DFT results

KF (potassium fluoride) [P63/mmc] was studied in r2SCAN+rVV10, where its D_calc equals 2.63 g/cc, its formation energy ΔE_cp relative to the most competing phases equals 15 meV/atom and its E_coh equals 3.86 eV per atom. In the lab, KF (Fm-3m) shows a cohesive energy of 731 kJ/mol (heats of formation). In the lab, KF (NaCl type, Fm-3m) shows a density of 2.48 g/cm³ (293 K).
Sr8Ca7CrO16 [P-1] was studied in r2SCAN0, where its calculated E_gap equals 4.07 eV.
Within r²SCAN, BiRhSb [P21/c] is found to have a net spin moment of 0.00 μB/atom.
RhW [P4/mmm] was studied in r²SCAN, where its average formation energy E_f for a vacancy set equals 3.07 eV.
Within r2SCAN+rVV10, the (0001) surface of CaPbTe2 [R-3m] is found to have a surface energy σ of 0.52 J m-2.
Within r²SCAN, Nb4CuC3Bi [P3m1] is found to have a bulk modulus B of 166 GPa.
Zn4AsS2Cl [I-4] was studied in HSE06, where its calculated minimum direct band gap equals 2.60 eV, its calculated fundamental gap including spin–orbit effects equals 2.54 eV, its D_calc equals 4.15 g/cc and its formation energy ΔE_cp relative to the most competing phases equals 31 meV/atom.
Within r²SCAN, a (112)-oriented Mg3ScAsO16S3 surface [P-4m2] is found to have a surface energy σ of 1.14 J m-2.
Within r²SCAN, YPt2B2C [I4/mmm] is found to have a net spin moment of 0.00 μB/atom.
Within r²SCAN, MoTiN2 [P-6m2] is found to have a modulus of rigidity of 226 GPa and a modulus of elasticity of 550 GPa.
Li3RbCs3Te3 [P4/nmm] was studied in r2SCAN+rVV10, where its V/N equals 39.6 Å3/atom.
Within r²SCAN, ordered Na3Ga1.5Al1.5Te2O12 [I-43d] is found to have a bulk modulus B of 120 GPa.
In2Be15Mg7Te24 [P1] was studied in HSEsol, where its E_form equals -0.56 eV per atom.
Ba3GeO4 [R3m] was studied in r²SCAN, where its V/N equals 19.6 Å3/atom.
Within r²SCAN, LaTaO4 (lanthanum orthotantalate) [I41/a] is found to have a calculated minimum direct band gap of 5.34 eV.
Ga10Ru12Ta3Ge [Amm2] was studied in r²SCAN, where its E_form equals -0.49 eV per atom.